Simulation summary

Crystal & Space group & Method & Bulk modulus [GPa] \\
\hline
Y$_{2}$CuZn & Fm$\bar{3}$m & r2SCAN meta-GGA & 69 \\